chalcopyrite CuAlS2 (I-42d), Te substituting for S, 1 in 16 | DFT-HSE06 (remark: doubtful: it includes the strain energy of another functional's geometry) | substitution energy E_sub 1.4 eV
RuRhCoAl3 (P3m1, #156), iron on the aluminum site (Fe_Al) (next to 6 Al, 3 Co, 2 Rh and 3 Ru), 1 of 18 replaced | DFT-r2SCAN (remark: doubtful) | substitution energy E_sub 1.4 eV
HfZr3Sb2As2 (P3m1), Bi substituting for As (next to 6 Zr), 1 in 8 | DFT-r2SCAN | substitution energy E_sub 2.5 eV
TaIr (Pmma, #51), titanium on the iridium site (Ti_Ir) (site 1 of 2), 1 of 12 replaced | DFT-r2SCAN | substitution energy E_sub 1.4 eV
Ti5Rh (P4/mmm, #123), manganese on the titanium site (Mn_Ti) (next to 1 Rh and 12 Ti), 1 of 20 replaced | PET-OMat-S (machine-learned potential) | substitution energy E_sub -0.5 eV
CaMg2Ir (Cmcm, #63), silver on the magnesium site (Ag_Mg), 1 of 16 replaced | DFT-HSE06 | substitution energy E_sub 0.7 eV
MgSn4Te5 (C2/m, #12), lead on the tin site (Pb_Sn) (site 2 of 2), 1 of 12 replaced | PET-OMat-S (machine-learned potential) | substitution energy E_sub -0.2 eV
HfPd4Al3 (R-3m, #166), niobium on the hafnium site (Nb_Hf), 1 of 4 replaced | r²SCAN+rVV10 | substitution energy E_sub 1.4 eV
bridgmanite (magnesium metasilicate) (Pnma, #62), cobalt on the magnesium site (Co_Mg), 1 of 8 replaced | DFT-PBEsol | substitution energy E_sub 5.0 eV
Ti8SiC3 (R-3m, #166), zirconium on the titanium site (Zr_Ti) (3-fold site), 1 of 16 replaced | MS-B86bl (remark: doubtful: it includes the strain energy of another functional's geometry) | substitution energy E_sub -0.5 eV
Ba2Au4ZnGa3 (C222), Si substituting for Ga (4-fold site), 1 in 9 | DFT-r2SCAN | substitution energy E_sub 0.2 eV
NaCl-type scandium monosulfide, gadolinium on the scandium site (Gd_Sc), 1 of 16 replaced | MACE-MPA-0 (machine-learned potential) | substitution energy E_sub -0.1 eV